Calculated properties

Task: estimate the r²SCAN+rVV10 result for a free-standing (100) film of 6 cation layers cut from monoclinic (P21/c) HfO2 (at +3% biaxial strain, bare) (remark: not checked against measurements).
Answer: mean bond distance from surface O to its 2 nearest-neighbor cations 1.97 Å, mean Bader charge of 2-coordinate oxygen at the surface -1.21 e, mean bond distance from surface O to its 4 nearest-neighbor cations 2.27 Å and mean Bader charge of 4-coordinate oxygen at the surface -1.38 e

Task: estimate the RPBE//rev-vdW-DF2 result for dissociation of adsorbed CH₂N into HCN* and H* on Si-terminated t-WSi₂(112) (tetragonal) (remark: the barrier may be too low, as DFT didn't follow the whole path).
Answer: forward activation barrier from the adsorbed reactant 1.45 eV

Q: What does transition-state theory on HSE06-D3(BJ)//r²SCAN+rVV10 give for the reaction O-H* + MoCl5 → O-MoCl4* + HCl at a full inhibitor layer of (dimethylamino)trimethylsilane (bound by SiMe3(NMe2) + H* → SiC3H9* + C2H7N; 2.5 per nm²), less one molecule per cell, on amorphous Si2N2O with 1.7 NH2, 3.4 OH and 3.4 NH per nm² (1.18 nm² cell, gas at 10 Pa) (remark: not checked against measurements; an unconfirmed saddle; its edge-sharing tetrahedra may be unusually reactive; its electronic state is in doubt; one patch of a glass that a learned potential made; the slab has a lower form; with estimated vibrations)?
A: The Arrhenius activation energy for reaction from the adsorbed state (400 °C) is 0.35 eV and the log10[k(400 °C)/s⁻¹] for the adsorbed precursor state reacting is 6.7.

Q: What does LAK on r²SCAN geometries give for a Ga atom (bonded to 4 O; 3.89 Å from the defect) at an O vacancy (charge 0; the missing O was bonded to 2 Ga and 1 Zn; nearest metals Zn at 1.6 Å, Ga at 1.6 Å, Ga at 1.6 Å, Ga at 3.1 Å and Ga at 3.3 Å) in amorphous In-Ga-Zn oxide (In:Ga:Zn = 1:2:1) (remark: such values missed their lab check; a learned potential made the glass; the sign means little, as η is near 1)?
A: The NQCC C_Q for Ga-71 is 12.3 MHz.

Task: estimate the HSE06 (relaxed in HSE06) result for a doubly H-occupied O vacancy in amorphous gallium zinc oxide (Ga/Zn = 5/1) (remark: a learned potential made the glass; not checked against measurements).
Answer: spread (1σ) over sites in the smallest single-hop diffusion barrier of H among the cations, charge state 0 0.28 eV, site-to-site standard deviation of the lowest single-hop barrier from two metal-bound H atoms to one metal-bound H and a hydroxyl group in charge state 0 0.29 eV and site-to-site standard deviation of the minimum single-hop activation energy for 2 M–H → H₂ (q = 0) 0.29 eV

Task: estimate the LAK ΔSCF on r²SCAN geometries result for a Zn atom (with a share of the trapped electrons; neighbours O at 1.97, 2.04 and 2.12 Å; nearest metal Ga at 2.55 Å; 1.8 Å from the defect) at an O vacancy (charge 0; the missing O was bonded to 2 Ga and 2 Zn; nearest metals Ga at 1.5 Å, Zn at 1.8 Å, Zn at 1.9 Å, Ga at 2.4 Å and Zn at 3.5 Å) in amorphous InGaZnO4 (cooled at 3 K/ps) (remark: not checked against measurements; a learned potential made the glass).
Answer: ΔEB(Zn 2p) with respect to the pristine-film Zn average 0.22 eV

Task: estimate the r²SCAN+rVV10//rev-vdW-DF2 result for the reaction H2O* + Cl* → HCl* + OH* on Si-terminated Mo3Si(110) (remark: not checked against measurements).
Answer: reaction energy with each species adsorbed separately 0.63 eV

Task: estimate the r²SCAN+rVV10//rev-vdW-DF2 result for surface decomposition of CH₂* to CH* + H* on the Si termination of TaSi₂(101̄2) (remark: not checked against measurements; the surface itself rearranges).
Answer: reaction energy with each species adsorbed separately -0.25 eV

Task: estimate the r²SCAN+rVV10 result for SiMe3(OEt) adsorbed on bare Ru(0001) (coverage 0.99 per nm², intact) (remark: at best metastable, as a reacted form is lower in r2SCAN+rVV10).
Answer: Bader net charge on the adsorbed molecule or its fragments -0.03 e and work function change upon adsorption -1.50 eV

Task: estimate the scalar-relativistic Hartree-Fock result for an isolated pair of neutral S and Zn atoms (lowest electronic state found, relative to the separate atoms) (remark: not checked against measurements).
Answer: two-body interaction energy at 1.8 Å separation 1.187 eV and two-body interaction energy at 2 Å separation -0.214 eV

Q: What does rev-vdW-DF2//r²SCAN+rVV10 give for the reaction Si(nPr)Cl3 → Si(nPr)Cl2* + Cl* (Si(nPr)Cl3 = trichloro(propyl)silane) on amorphous Al₂O₃ with 7.2 OH per 100 Å² of surface (1.11 nm² cell) (remark: not checked against measurements; one patch of a glass that a learned potential made; the slab has a lower form)?
A: The reaction energy with the products still adsorbed, referenced to the separated reactants is -0.25 eV.

Q: What does optB88-vdW//rev-vdW-DF2 give for the reaction Al(N(CH3)2)(CH3)2* → Al(CH3)2* + N(CH3)2* on Al-terminated Al3Ta(110) (remark: the same calculation in rev-vdW-DF2 missed its lab check)?
A: The forward activation barrier from the adsorbed reactant is 0.85 eV and the apparent activation energy relative to the gas-phase reactant is -1.10 eV.

Task: estimate the PBEsol on r²SCAN+rVV10 geometries result for 180° domain wall on (010) in ferroelectric orthorhombic Pca2_1 Hf₀.₅Zr₀.₅O₂ with Mg substituted for Hf at the wall (with the tetragonal pattern kept and the polar layers in register, cations ordered in planes that alternate along c, charge -2, defect at (0, 0, 0) of the non-polar parent's cell, one defect per 53 Å² of wall) (remark: not checked against measurements; uncorrected for its images' field, which can attract the wall).
Answer: abs(ΔE) between the two domains 0.000 eV

Task: estimate the RPBE//r²SCAN+rVV10 result for the reaction SiCl2(g) → SiCl2* (addition to dangling bonds; the Si atom bridges the two sites) at an atom of a step's edge and the lower terrace's nearest (bare C and bare Si) on H-covered 4H-SiC(0001) with bilayer steps, apart from the reacting sites (2.62 nm² cell) (remark: not checked against measurements).
Answer: reaction energy from separated reactants to product -2.81 eV

Task: estimate the r²SCAN + T-matrix and Boltzmann transport result for As on Sn's site in rutile SnO2 (space group P42/mnm) (charge +1, no free-carrier scattering, 1e20 defects/cm³, averaged over directions) (remark: this method missed its lab check on dopants that give free carriers; the defect's scattering is probably a little low).
Answer: κ_lat at room temperature with the defect modeled as a pure force-constant perturbation 41.4 W/(m·K)

Task: estimate the r²SCAN+rVV10 result for a free-standing ZrO₂ slab (parent phase: polar orthorhombic Pca21, orientation: (001), cation layers: 6) (polar axis c, 1×2 cell, with 1 × (O²⁻ added on the positive face and O²⁻ taken off on the negative face) per 53 Å² cell) (remark: not checked against measurements).
Answer: average cation Bader charge in cation layer 1 (counted from the positive polar surface) 2.59 e, average cation Bader charge in cation layer 2 (counted from the positive polar surface) 2.67 e, average cation Bader charge in cation layer 3 (counted from the positive polar surface) 2.68 e, average cation Bader charge in cation layer 4 (counted from the positive polar surface) 2.68 e, average cation Bader charge in cation layer 5 (counted from the positive polar surface) 2.67 e and average cation Bader charge in cation layer 6 (counted from the positive polar surface) 2.59 e

Task: estimate the HSE06 on r²SCAN geometries result for In interstitial in hydrogenated amorphous silicon carbonitride (a-SiCN:H, 39 at.% H) (charge +2, Fermi level at mid-gap, mean over cells' lowest sites) (remark: not checked against measurements; the glass is a bond-switching model; charge or spin leaves the guest in some cells; the glass settled further in some cells).
Answer: dissolution energy with respect to a free In atom 1.67 eV

Q: What does ωB97M-V/SMD//B3LYP-D4 give for the first transition state in the aqueous cleavage of the Si-C bond of Si(CH3)3-CH3 (a cluster model of a low-k organosilicate) by acid hydrolysis with H3O⁺ (3 further explicit waters, etchant at 1 mol/L, dissociative path; at this point: Si-C breaks and H transfer)?
A: The Si–C(leaving group) Wiberg bond index is 0.50, the intrinsic atomic orbital (IAO) charge on the Si center is 1.48 e and the q_IAO(leaving C) is -0.87 e.

Q: What does HSE06 ΔSCF on r²SCAN+rVV10 geometries give for a Si atom (in Cl5Si2; bonded to 3 Cl and Si) of reacted Si2Cl6 (split into Cl5Si2 (on O) and Cl (on Si)) on dried amorphous SiO2, with strained, exposed Si and 1.4 free OH per nm² (coverage 0.69 per nm²) (remark: its lab check passed, but had no case like this; one small patch, and a learned potential made the glass; the surface is metastable, as it has a lower form; other products may be lower)?
A: The Si 2p3/2 BE (vs. E_vac of the adsorbate-free surface, one-point calibration to experiment) is 108.81 eV and the ΔBE(Si 2p3/2) vs. the substrate peak is -0.04 eV.

Task: estimate the ωB97M-V//ωB97X-D3(BJ) result for the gas-phase dissociative ionization e⁻ + MoO2(NEtMe) → MoO2⁺ + NEtMe + 2 e⁻ (remark: not checked against measurements).
Answer: reaction threshold energy from thermochemistry at 0 K 12.46 eV

Task: estimate the DD-PBE0 on HSE06 geometries result for substitutional N on the O site adjacent to an O monovacancy (N_O–V_O) in B4 ZnO (charge +2, spin 1/2, about Cs symmetry, nucleus: O with 4 Zn at 1.89 to 2.01 Å, 3.24 Å from the atom with the most spin, mean of 2 alike).
Answer: isotropic hyperfine interaction with the oxygen-17 nucleus -0.76 MHz, electron–nuclear dipolar coupling constant T for ¹⁷O (A∥ = A_iso + 2T) -2.51 MHz, eQV_zz/h at the ¹⁷O nucleus -0.99 MHz and N↑ − N↓ in the atom's Voronoi cell 0.011 electrons

Task: estimate the transition-state theory on rev-vdW-DF2//r²SCAN+rVV10 result for the ligand transfer F* + NbCl5 → Cl* + NbFCl4, which hands Cl to a top Ga atom (originally bonded to 3 F and 2 O) on fluorinated β-Ga₂O₃ (010) surface with an F coverage of 11.6 nm⁻² (1.37 nm² cell) (remark: r2SCAN+rVV10 missed its lab check on barriers; a higher saddle may lie on the way; a lower path may exist; the products lie above the transition state; the surface is metastable, as it has a lower form).
Answer: log10 k_ads→TS (s⁻¹) at 150 °C, adsorbed state as reactant 6.3, log10 k_ads→TS (s⁻¹) at 250 °C, adsorbed state as reactant 7.5 and log10 k_ads→TS (s⁻¹) at 350 °C, adsorbed state as reactant 8.2

Q: What does ωB97M-V//PBE0-D3(BJ) give for the gas-phase reaction TaCl4(NiPr2) → TaCl4(NHiPr) + propene (remark: not checked against measurements)?
A: The HTS − H_reactants at 298 K, single step is 191.7 kJ/mol, the Gibbs free energy of activation at 298 K and 1 bar (one step) is 186 kJ/mol, the Gibbs free energy of activation at 500 K and 1 bar (one step) is 183 kJ/mol and the Gibbs free energy of activation at 700 K and 1 bar (one step) is 180 kJ/mol.

Task: estimate the scalar-relativistic ωB97M-V result for an isolated neutral Mn–In atom pair (lowest electronic state found, spin-unrestricted) (remark: unlike r2SCAN's).
Answer: number of unpaired electrons (nα − nβ) at r = 1.4 Å 2

Task: estimate the r²SCAN+rVV10 result for wurtzite GaN with 8.33% Zn and 8.33% Zr on the cation sublattice ((0001) film at 0% biaxial strain, one quasi-random Ga40Zn4Zr4N48 cell).
Answer: mass density ρ 6.051 g/cm³, effective polar phonon frequency (⊥ c) 535 cm-1 and effective polar phonon frequency for E ∥ c 466 cm-1

Task: estimate the r2SCAN meta-GGA result for a Zn atom (bonded to 4 O; 3.52 Å from the defect) at an O vacancy holding one H (charge -1; as H on metal; the missing O was bonded to 4 Zn; nearest metals Zn at 1.7 Å, Zn at 2.1 Å, Zn at 2.2 Å, Zn at 2.7 Å and Ga at 3.1 Å) in amorphous Ga-Zn-O with Ga:Zn = 1:5 (remark: such values missed their lab check; a learned potential made the glass; it may ionize in a larger cell; metals trap two of the electrons, and in HSE06 such forms are almost never as stable as charge +1).
Answer: C_Q (e²qQ/h) of ⁶⁷Zn 17.8 MHz and EFG asymmetry parameter η 0.71

Q: What does RPBE//rev-vdW-DF2 give for the surface step MoF₅* + Al* → MoF₄* + AlF* on the (110) face of molybdenum (remark: only an estimate, as no saddle converged)?
A: The activation energy Ea (reference: reactants adsorbed separately) is 0.53 eV.

Task: estimate the optB88-vdW//rev-vdW-DF2 result for the reaction CH4* → CH3* + H* on Al-terminated θ-CuAl2(001) precovered with 4.1 CH3 per nm² (1.46 nm² cell) (remark: not checked against measurements; the surface itself rearranges).
Answer: reaction energy with each species adsorbed separately 0.14 eV

Task: estimate the HSE06 + Boltzmann transport with a constant relaxation time result for hexagonal TiBaSe₃ (r2SCAN structure) (remark: the same calculation in r2SCAN missed its lab check on Hall coefficients for a constant mean free path; without dispersion, so weakly bound layers or chains may lie too far apart; its Fermi surface is small, so slight doping could change this greatly; this method found a gap on its coarse mesh, which may be false; so anisotropic that a polycrystal's value can lie far from the mean).
Answer: ordinary low-field Hall coefficient RH for B ∥ a at 295 K (negative for electrons) -134 ×10⁻¹⁰ m³/C, ordinary Hall coefficient R0 in the low-field limit (T = 295 K, H ∥ c, negative for electrons) 74.5 ×10⁻¹⁰ m³/C and low-field ordinary Hall constant at 295 K, averaged over field directions (positive if hole-like) -64.3 ×10⁻¹⁰ m³/C

Task: estimate the rev-vdW-DF2 result for NH₂N adsorbed on the Rh (211) facet (remark: this method missed its lab check).
Answer: energy of formation from NH₃(g) and H₂(g) 0.86 eV

Q: What does r²SCAN+rVV10 give for (001)-oriented polar orthorhombic Hf₀.₅Zr₀.₅O₂ (space group Pca2_1) between short-circuited (110)-oriented molybdenum electrodes (8 cation planes thick, ordered alloy, bcc Mo strained to fit the film, abrupt single-domain model, polarization counted from cubic fluorite, polarized from bottom to top, with one O vacancy between cation planes 6 and 7 from the bottom, on a site that is threefold in the bulk, one per 79 Å², neutral cell, planes counted from the interface that the polarization points away from) (remark: not checked against measurements)?
A: The local density of states at the Fermi energy in cation plane 1 is 0.097 per eV per cation, the local density of states at the Fermi energy in cation plane 2 is 0.0058 per eV per cation, the local density of states at the Fermi energy in cation plane 3 is 0.00037 per eV per cation, the local density of states at the Fermi energy in cation plane 4 is 0.00069 per eV per cation, the local density of states at the Fermi energy in cation plane 5 is 0.012 per eV per cation and the local density of states at the Fermi energy in cation plane 6 is 0.12 per eV per cation.

Task: estimate the harmonic transition-state theory on rev-vdW-DF2 result for the reaction CHCC* → CH* + C2* on Al/Co-terminated CoAl(110) (remark: this method missed its lab check on barriers; the program warned about an electronic state; the barrier may be too low, as DFT didn't follow the whole path).
Answer: log10(k_rev/s⁻¹) at 300 °C, per site at unit coverages 5.3